DFT results

optB88-vdW//rev-vdW-DF2 run on AlHCl* → AlCl* + H* on Rh(111) (remark: the same calculation in rev-vdW-DF2 missed its lab check; a bond is so stretched that an adsorbate may be little more than its pieces) finished: ETS − EIS, with the adsorbed reactant as initial state = 0.03 eV
r²SCAN run on AlN, layered hexagonal, buckling suppressed by constraint, Sc dopant on 41.7% of cation sites, zero pressure, one Al28Sc20N48 SQS finished: lattice parameter a = 3.470 Å, c-axis length = 4.316 Å
RPBE run on HI/(2×2)-O/Ir(111) with a quarter monolayer of fcc-site O, non-dissociative adsorption, θ = 0.98 nm⁻² (remark: at best metastable, as a reacted form is lower in r2SCAN+rVV10) finished: minimum I-Ir distance between adsorbate I and surface Ir = 2.78 Å
LAK on r2SCAN geometries run on heavily doped β-Ga2O3 (C2/m) in which Nb occupies 2.5% of the Ga positions (N_Nb = 9.5×10²⁰ cm⁻³), periodically repeated neutral dopants, site with 6 O neighbors and point symmetry m, r2SCAN lattice constants of the pristine host, no SOC (remark: not checked against measurements; dopant states pin the Fermi level, so the carrier count is an estimate) finished: mean energy of the third-lowest majority-spin Nb d level in the conduction band (above the valence band edge) = 4.54 eV, bottom of the third-lowest majority-spin Nb d level in the conduction band (above the valence band edge) = 4.53 eV, top of the third-lowest majority-spin Nb d level in the conduction band (above the valence band edge) = 4.55 eV, filling of the third-lowest majority-spin Nb d level in the conduction band = 0.0 %, share on Nb of the third-lowest majority-spin Nb d level in the conduction band = 80 %
r2SCAN+rVV10 run on free-standing HfO2 slab (parent phase: tetragonal P42/nmc, orientation: (101), cation layers: 5), 2 O replaced with 2 NH per face per 45 Å² surface unit cell, indices based on a 3.6 × 3.6 × 5.2 Å unit cell (remark: not checked against measurements; it may have no barrier to the lower form; only metastable) finished: average M–NH bond length for surface NH coordinated to 3 cations = 2.32 Å, mean QTAIM charge of surface NH with 3 nearest-neighbour cations = -1.24 e, ⟨dM–O⟩ for surface μ_3-O = 2.19 Å, average net atomic charge (Bader) of surface oxygen with 3 cation neighbors = -1.35 e, ⟨dM–O⟩ for surface μ_4-O = 2.20 Å, average net atomic charge (Bader) of surface oxygen with 4 cation neighbors = -1.34 e
PBE0-D3(BJ) run on gaseous Ta(vinyl)F4 finished: dipole moment μ = 2.08 D, HOMO level = -8.94 eV, calculated HOMO/LUMO gap, ΔEH-L = 6.51 eV, zero-point vibrational energy (ZPVE) = 133.6 kJ/mol, S°_298 = 398 J/(mol K), harmonic wavenumber of the strongest infrared band = 651 cm-1
B2GP-PLYP-D3(BJ)//ωB97X-D3(BJ) run on gas-phase ion-pair formation e⁻ + SiH3(NEtMe) → SiH2(NEtMe)⁺ + H⁻ + e⁻ (remark: not checked against measurements) finished: thermochemical onset at 0 K = 9.31 eV
r2SCAN-D4/SMD//B3LYP-D4 run on aqueous HF + Si(NH2)3(NHSi(OH)3) reaction that gives SiF(NH2)3 + Si(OH)3(NH2), 1 M in pure H2O, no dissociation, no explicit solvent waters (remark: checked against only a few measurements; the continuum hydrates HF too weakly) finished: free energy of reaction ΔGr (T = 25 °C) = -85.2 kJ/mol
r2SCAN with half a core hole run on a-InGaZnO4 (low density, 5.53 g/cc), O atom (neighbours Ga at 1.82 Å (which has 4 O), Zn at 1.98 Å (5 O), In at 2.14 Å (4 O); 2.4 Å from the defect) at an O vacancy (charge 0; the missing O was bonded to 1 In and 2 Ga; nearest metals Ga at 1.6 Å, In at 1.7 Å, Ga at 2.5 Å, Zn at 3.0 Å and Ga at 3.5 Å), broadening width 1 eV, energies corrected to reproduce the experimental peak in ZnO (remark: not checked against measurements; a learned potential made the glass) finished: O K-edge absorption intensity at the top of peak 1 of 2 (as a cross section) = 1.34 Mb, oxygen K-edge photoabsorption cross section at peak 2 of 2 = 0.92 Mb
rev-vdW-DF2 run on I loss from SiH2I2* to form SiH2I* and I* on the Si-terminated (112) facet of tetragonal-phase MoSi2 already carrying 16.9 Si adatoms per nm², simulation cell of 1.24 nm² in the surface plane (remark: this method missed its lab check on clean surfaces' barriers; the layer has a lower arrangement that the search missed; the surface itself rearranges; counts from the reactant's rearranged layer) finished: apparent activation energy relative to the gas-phase reactant = -0.49 eV, transition-state destabilisation relative to the clean surface, both energies referenced to the gas (positive = less stable) = -0.03 eV
HSE06 on r2SCAN geometries run on amorphous In-Ga-Zn-O (In:Ga:Zn = 5:1:6), O atom (neighbours Ga at 1.87 Å (which has 3 O), In at 2.23 Å (5 O), In at 2.29 Å (6 O), In at 2.32 Å (6 O); 2.68 Å from the defect) at an O vacancy (charge +1; the missing O was bonded to 2 In, 1 Ga and 1 Zn; nearest metals Ga at 1.8 Å, In at 2.0 Å, Zn at 2.4 Å, In at 2.7 Å and In at 3.6 Å) (remark: a learned potential made the glass; this form is never the stable one in HSE06) finished: site-projected s spin magnetisation (PAW sphere) = 0.005 electrons, p spin population ρp inside the atom's PAW sphere = 0.066 electrons
scalar-relativistic r2SCAN run on pair of neutral Na and Ag atoms in vacuum, collision: head-on, energy: CM frame, electronic state: lowest found (remark: not checked against measurements) finished: apsis of the collision at 1 eV = 1.857 Å, apsis of the collision at 3 eV = 1.713 Å, apsis of the collision at 10 eV = 1.482 Å, apsis of the collision at 30 eV = 1.244 Å, apsis of the collision at 100 eV = 0.976 Å, apsis of the collision at 300 eV = 0.727 Å
DD-PBE0 on HSE06 geometries run on β-Ga2O3 (C2/m, no. 12), nearest-neighbor F_O–V_Ga pair, charge 0, spin 1, on the Ga site with 4 O at a mean 1.84 Å and the O site with 3 Ga at a mean 1.91 Å, about C1 symmetry, nucleus: Ga with 4 O at 1.83 to 1.86 Å, 6.23 Å from the atom with the most spin (remark: the isotropic part lacks core polarization) finished: ⁶⁹Ga isotropic hyperfine coupling = -26.5 MHz, anisotropic part (A∥ − a_iso)/2 of the ⁶⁹Ga hyperfine interaction = 0.59 MHz
r2SCAN+rVV10//rev-vdW-DF2 run on step TiHF3* + H* → TiF3* + H2* on the Al-terminated γ-TiAl(110) surface (remark: this method puts whole depositions too far uphill; the energy of spin polarization is rev-vdW-DF2's; the slab's lower magnetic state isn't used) finished: ΔEr (each adsorbed species calculated separately) = 1.36 eV
ωB97M(2)//PBE0-D3(BJ) run on gas-phase reaction CF3CHCHC(CF3)O → CF2CHCHC(CF3)O + F (remark: not checked against measurements) finished: heat of reaction, ΔH, at 298 K = 440.9 kJ/mol
ωB97M-V/SMD//B3LYP-D4 run on the intermediate in the aqueous cleavage of the Si-H bond of Si(OH)-H on an edge of a ten-atom cage cut from silicon and capped with H, as on a (100) face (a cluster model of silicon) by OH⁻, 3 further explicit waters, etchant at 1 mol/L, associative path; at this point: adduct finished: Wiberg bond index (WBI) for the Si-H bond to the departing group = 0.84, IAO atomic charge at the Si centre = 0.99 e, charge of the departing H atom in the intrinsic atomic orbital basis = -0.21 e
r²SCAN run on junction of two bcc W(110) electrodes separated by F at 12.3 atoms per nm², lower layer first, close-packed rows parallel (remark: an idealized interface) finished: electrons lost per unit area by the F (Bader analysis, negative if gained) = -9.2 e/nm²
r2SCAN + T-matrix and Boltzmann transport run on zinc blende AlAs, Se_As defect, [defect] = 1×10²⁰ cm⁻³, q = +1, ignoring scattering from mobile carriers (remark: this method missed its lab check on dopants that give free carriers; the defect's scattering is probably a little low; the change in the bonds probably reaches beyond the atoms calculated) finished: mode-averaged phonon-defect scattering rate at ν = 0.5 THz = 0.00062 ns⁻¹, mode-averaged phonon-defect scattering rate at ν = 1 THz = 0.012 ns⁻¹, mode-averaged phonon-defect scattering rate at ν = 1.5 THz = 0.076 ns⁻¹, mode-averaged phonon-defect scattering rate at ν = 2 THz = 0.42 ns⁻¹, mode-averaged phonon-defect scattering rate at ν = 3 THz = 3.8 ns⁻¹, mode-averaged phonon-defect scattering rate at ν = 4 THz = 2.6 ns⁻¹
HSE06 (relaxed in HSE06) run on interstitial F in amorphous In-Zn oxide (In:Zn = 1:2), at a site where it rests at charge -1 as a fluoride ion, with F bonded to Zn at 1.98 Å, Zn at 2.10 Å, Zn at 2.24 Å, Fermi level at the conduction band minimum, against ½F2 (remark: a learned potential made the glass; not checked against measurements; one site in one model; includes a lasting rearrangement of the glass) finished: formation energy at charge -1 = -2.55 eV
GGA-PBEsol run on ZrPdGe (Pnma, no. 62), r²SCAN geometry, b < a < c setting (remark: its Fermi surface is small, so slight doping could change this greatly) finished: areal ballistic conductance for transport normal to the (001) plane = 0.0416 ×10¹⁵ S/m², areal ballistic conductance for transport normal to the (100) plane = 0.0411 ×10¹⁵ S/m², areal ballistic conductance for transport normal to the (010) plane = 0.0556 ×10¹⁵ S/m², areal ballistic conductance for transport normal to the (110) plane = 0.0541 ×10¹⁵ S/m², areal ballistic conductance for transport normal to the (101) plane = 0.0418 ×10¹⁵ S/m², areal ballistic conductance for transport normal to the (011) plane = 0.0534 ×10¹⁵ S/m²
LAK ΔSCF on r2SCAN geometries run on amorphous In-Ga-Zn oxide (In:Ga:Zn = 5:1:3), Zn atom (neighbours O at 1.93, 1.95, 1.98 and 2.06 Å; nearest metal Zn at 2.88 Å), defect-free, quenched sample 3 (remark: not checked against measurements; a learned potential made the glass) finished: Zn 2p binding energy relative to the average for zinc in the defect-free film = -0.05 eV
r2SCAN+rVV10 run on model SiOCH: methylated a-SiO2, 2.8 Si-CH3 nm⁻², 1.4 OH nm⁻², reaction O-H* + Si(nPr)(OMe)3 → O-Si(nPr)(OMe)2* + MeOH (Si(nPr)(OMe)3 = trimethoxy(propyl)silane), lateral cell area: 1.45 nm² (remark: one patch of a glass that a learned potential made; the slab may have a lower form) finished: Si–O bond length of the newly formed bond in the product = 1.64 Å
r2SCAN+rVV10 run on pristine free-standing hexagonal SiO2 bilayer with one H atom on it (remark: r2SCAN+rVV10 missed the one such barrier measured) finished: barrier height for translocation through the sheet starting from where it lands = 0.03 eV, ΔE from the free atom to the saddle point for through-sheet diffusion = -0.05 eV, barrier to pass through the sheet from its deepest site = 0.15 eV, energy relative to ½ H2 (at the transition state for passing through) = 2.28 eV
r2SCAN-D4//ωB97X-D3(BJ) run on gas-phase dissociative electron attachment e⁻ + B(O)Me → BO⁻ + CH3 (remark: not checked against measurements) finished: thermochemical onset at 0 K = 2.29 eV